Calculated properties

| Formula | Symmetry | Theory | Y 4d orbital occupancy per atom | Occupied Y 4d band centre relative to E_F [eV] | Mn 3d orbital occupancy per atom | Occupied Mn 3d band centre relative to E_F [eV] | Ge 4s orbital occupancy per atom | Occupied Ge 4s band centre relative to E_F [eV] |
|---|---|---|---|---|---|---|---|---|
| Mn₂Y₃Ge₇ | Cmmm | r2SCAN | 2.1 | -2.88 | 5.9 | -2.41 | 1.4 | -8.71 |